Calculated properties

HSEsol predicts that Ti3Ni2 (#123) has a computed bandgap of 0.00 eV.

GGA-PBEsol predicts that Cd substituting for Zn in Co3ZnC (Pm-3m) (25% Cd) has a N(E) within ~0.4 eV of EF of 1.015 states/eV per atom, a spin polarization near the Fermi level of -27.52 %, a total spin magnetic moment of the cell of 4.114 μ_B and a maximum local spin moment of 0.372 μ_B.

r²SCAN predicts that the Au_Ru defect in hcp Ru (#194) (1 in 36) has a lattice constant a of 2.708 angstrom, a lattice parameter c of 4.278 angstrom, an average nearest-neighbor distance at the 12-coordinate dopant site of 2.730 angstrom and a per-atom volume change ΔV/V0 of 0.707 %.

GGA-PBEsol predicts that CsKTe3 (#36) (remark: doubtful) has a conduction-band effective mass of 0.60 mₑ.

HSE predicts that the V_Cu⁰ defect in AuCu3 (#194) (24-atom cell, Au-rich) (remark: doubtful: it includes the strain energy of another functional's geometry) has a formation energy of 0.64 eV.

r²SCAN+D3(BJ)-ATM predicts that the Cl_F defect in YSeF (#129) (1 in 16) has a substitutional energy of 3.26 eV.

HSE predicts that the Ga_Te⁰ defect in a sheet of HgGaTeI (36-atom cell) (remark: doubtful) has a conduction band minimum below the vacuum level of 4.93 eV.

r²SCAN predicts that a neutral Co-on-Mn antisite (site 2 of 2) in Mn6IrCo (P-6m2) (24-atom cell) has a N(E) within ~0.4 eV of EF of 1.021 states/eV per atom.

r²SCAN+rVV10 gives the O_Cl defect in CdSnSCl2 (#63) (1 in 12) a lattice constant a of 3.977 angstrom, a lattice parameter b of 12.71 angstrom, a lattice parameter c of 9.514 angstrom, an average nearest-neighbor distance at the 3-coordinate dopant site of 2.148 angstrom and a per-atom volume change ΔV/V0 of -2.585 %.

rev-vdW-DF2 gives the (100) face of YTiNbIr2 (#119) (4.3 Å film) a N(E) within ~0.2 eV of EF of 0.878 states/eV per atom.

r²SCAN predicts that Ba6ZnIn3Ge4 (#5) has a Zn–neighbour distance averaged over the 3 closest atoms of 2.618 angstrom and an In–neighbour distance averaged over the 3 closest atoms of 2.748 angstrom.

r²SCAN+D3(BJ) gives the Bi_Hf defect in HfPtSi (#62) (1 in 8) a substitutional energy of 4.92 eV.

r²SCAN predicts that the Bi_Si defect (next to 1 Ir, 4 Ni and 4 Pd) in IrPdNi2Si2 (#99) (1 in 8) has a lattice constant a of 3.544 angstrom, a lattice parameter c of 6.172 angstrom, an average nearest-neighbor distance at the 9-coordinate dopant site of 2.642 angstrom and a per-atom volume change ΔV/V0 of 4.757 %.

r²SCAN+D3(BJ) gives ordered Nb2Se0.5S0.5 (#74) a formation energy of -0.72 eV atom⁻¹.

HISS gives BaYNO (Pca21) a computed bandgap of 3.29 eV.

r²SCAN+D3(BJ)-ATM predicts that Ti4RuAg (#123) has a formation energy of -0.30 eV atom⁻¹.

N12 predicts that the Zn_Ga defect (site 2 of 2) in Sc9Ga3O2 (#164) (1 in 6) (remark: doubtful: it includes the strain energy of another functional's geometry) has a substitutional energy of 0.91 eV.

HSE gives the (110) face of DyVO4 (#141) (5.0 Å film) a conduction band minimum below the vacuum level of 3.94 eV.

rev-vdW-DF2 gives BaCa3Se4 (P4/mmm) a hole effective mass mh* harmonically averaged over directions of 0.373 mₑ.

PBEsol+D3 predicts that CN (#58) has a computed maximum bandgap in the neighbourhood of the Fermi energy of 3.867 eV and a computed gap between the highest occupied and lowest unoccupied levels of 3.867 eV.

HSE predicts that the (100) surface of LuAgTe2 (P-421m) (6.9 Å film) has a surface formation energy of 0.34 J m-2.

optPBE-vdW gives the (0001) surface of Ti2Pt3Zn2 (R-3m) (19.9 Å film) a N(E) within ~0.2 eV of EF of 0.507 states/eV per atom.

BEEF-vdW gives the (100) face of TaRuRhGe (#119) (8.0 Å film) a work function φ of 4.72 eV.

LDA (VWN) gives the (001) surface of IrInO4 (P2/c) (10.6 Å film) (remark: doubtful: it includes the strain energy of another functional's geometry) a surface formation energy of 1.60 J m-2.

GGA-PBEsol predicts that the (11-20) surface of BaThSb2 (R-3m) (11.5 Å film) has a work function φ of 3.48 eV.

GGA-PBEsol predicts that the V_Al⁰ defect (site 1 of 8) in ordered AlP0.125As0.625Sb0.25 (#8) (32-atom cell, from the pure elements) (remark: doubtful) has a formation energy of 3.21 eV.

r²SCAN predicts that the (001) face of Rb2TlBr3 (#71) (14.3 Å film) has a surface formation energy of 0.21 J m-2.

r²SCAN gives Mg2AgInS4 (#42) a median ħω of optical transitions of 6.782 eV.

BEEF-vdW gives the (10-10) face of Pd3Au3Ag (#176) (12.9 Å film) (remark: doubtful: it includes the strain energy of another functional's geometry) a surface formation energy of 1.14 J m-2.

HSE gives the Nb_Ta defect (site 2 of 2) in SrTa4O11 (#182) (1 in 8) a lattice constant a of 6.278 angstrom, a lattice parameter c of 12.32 angstrom, an average nearest-neighbor distance at the 6-coordinate dopant site of 1.988 angstrom and a per-atom volume change ΔV/V0 of 0.051 %.

DFT-LDA gives Hf substituting for Np in NpN (Fm-3m) (1 in 16) a substitutional energy of -2.17 eV.

HSE gives the (10-10) surface of RhIn2 (P-62m) (19.2 Å film) a N(E) within ~0.2 eV of EF of 0.340 states/eV per atom.